Simulation summary

| Compound | Symmetry | System | expt. | Functional | Remark | Result |
|---|---|---|---|---|---|---|
| Pt-In compound PtIn | P6/mmm, #191 | - | - | DFT (r2SCAN) | - | G 64 GPa; elastic modulus 165 GPa |
| strontium metatantalate | P-31m, #162 | (10-11) surface plane, against: SiC | - | DFT (r2SCAN) | about 2.2 eV less on a face of like energy | IE (semilocal DFT) 7.57 eV; semi-local DFT electron affinity (EA) 2.59 eV |
| Se7S2 | C2 | (201) surface | - | r2SCAN+rVV10 | - | E_surf 0.21 J m⁻² |
| TiW2Al | Fm-3m | - | - | DFT (r2SCAN) | - | mass per unit volume 11.87 g/cm3; signed distance to the hull of all other phases (positive above) 462 meV atom⁻¹; energy of cohesion 5.82 eV atom⁻¹; D(EF) 1.45 per eV per atom |
| Mg7Al2W4Mo4N18H2 | P-3m1, #164 | - | - | hybrid DFT (HSE06) | - | calculated direct band gap 0.77 eV; calculated electronic band gap Eg with SOC included 0.77 eV |
| BaZr2CAs2 | P4/mmm, #123 | - | - | DFT (r2SCAN) | - | surface energy of the most stable facet and termination 0.31 J m⁻²; work function ϕ of the energetically favoured termination of the easiest-to-form crystal face 3.35 eV |
| Ba11SrLu23AgO48 | P1 | - | - | DFT (r2SCAN) | - | atomic volume 14.9 Å³ per atom |
| Li3Ca2PN4 | P21, #4 | (10-1) surface plane | - | DFT (r2SCAN) | - | IP 2.06 eV |
| hR24-WB3 | R-3m | - | - | DFT (r2SCAN) | - | magnetic moment per atom 0.00 μ_B/atom |
| Ba16LaCu7PaTe7O48 | Cmmm, #65 | - | - | r2SCAN+U | - | atomic volume 14.3 Å³ per atom |
| BiCdSbO6 | P312, #149 | - | - | r2SCAN+rVV10 | - | bulk elastic modulus 123 GPa |
| As4O8 | C2/c, #15 | - | - | hybrid DFT (HSE06) | - | calculated direct band gap 5.12 eV; calculated electronic band gap Eg with SOC included 4.89 eV |
| Ba2AlTaO6 | Fm-3m | - | - | DFT (r2SCAN) | - | G 105 GPa; elastic modulus 264 GPa |
| barium bismuth oxide (BaBi2O4) | P1, #1 | - | - | DFT (r2SCAN) | - | atomic volume 18.6 Å³ per atom |
| Ga2GeO5 | Pnma | - | - | DFT (r2SCAN) | - | atomic volume 11.9 Å³ per atom |
| AsSe2 | C2/m | - | - | r2SCAN+rVV10 | - | mass per unit volume 5.19 g/cm3; signed distance to the hull of all other phases (positive above) 37 meV atom⁻¹; energy of cohesion 2.90 eV atom⁻¹ |
| CrSn2O4(PO4)2 | Pbcn, #60 | - | - | r2SCAN+rVV10 | - | heat of formation -2.07 eV atom⁻¹ |
| Ac2MgTiS6 | P21/c | - | - | r2SCAN+rVV10 | - | mass per unit volume 5.30 g/cm3; signed distance to the hull of all other phases (positive above) -32 meV atom⁻¹; energy of cohesion 5.39 eV atom⁻¹ |
| NiAs-type AlAs | P63/mmc | - | AlAs (zincblende, F-43m): formation enthalpy = -116.3 kJ/mol (300 K) | DFT (r2SCAN) | - | heat of formation -0.31 eV atom⁻¹ |
| lithium yttrium copper selenide (LiY2CuSe4) | Pmc21, #26 | (001) surface plane | - | DFT (r2SCAN) | - | E_surf 0.52 J m⁻² |
| In8Ge7O24(CO4) | P1, #1 | - | - | revTPSS | - | magnetic moment per atom 0.00 μ_B/atom |
| Ta2Si | I4/mcm | - | band gap = 0 eV (metallic, no gap) | r2SCAN+rVV10 | - | calculated energy gap 0.00 eV |
| Zn2InAsTe2 | P3m1, #156 | - | - | an optimally tuned hybrid with spin-orbit coupling | - | calculated energy gap 1.31 eV |
| strontium calcium aluminum carbide (SrCa2Al6C6) | P-3m1, #164 | - | - | hybrid DFT (HSE06) | - | calculated direct band gap 1.97 eV |
| GeW8Se7S8 | P3m1, #156 | - | - | r2SCAN+D4 | - | atomic volume 19.5 Å³ per atom |
| Nb4MoGe5Sb5 | P4/nmm, #129 | - | - | DFT (r2SCAN) | - | G 86 GPa; elastic modulus 213 GPa |
| scandium tantalum carbide (Sc2TaC3) | P-3m1, #164 | dilute O dopant | - | DFT (r2SCAN) | - | ΔH_sol(O on C site) -7.89 eV; heat of solution of oxygen on the carbon sublattice at the solubility limit -1.40 eV; misfit volume of substitutional oxygen on the carbon sublattice -3.6 Å3 |
| Ca3InP3 | Pnma | - | - | DFT (r2SCAN) | - | calculated energy gap 1.31 eV |
| W4Re4Si16H | Pmm2, #25 | spin polarisation off | - | DFT (r2SCAN) | - | atomic volume 12.9 Å³ per atom |
| α-VTeO4 | - | - | - | r2SCAN+D4 | - | heat of formation -1.90 eV atom⁻¹ |
| lead titanium oxide (PbTiO4) | P2/c, #13 | (010) surface plane | - | band alignment in G0W0 (on r2SCAN's bands) | about 0.4 eV more on a face of like energy | IP (G0W0, most stable surface) 7.89 eV; depth of the G0W0 quasiparticle conduction band edge below the vacuum level 4.92 eV |
| cobalt palladium aluminum telluride (Co21PdAl17Te2) | I4mm, #107 | - | - | DFT (r2SCAN) | - | heat of formation -0.43 eV atom⁻¹ |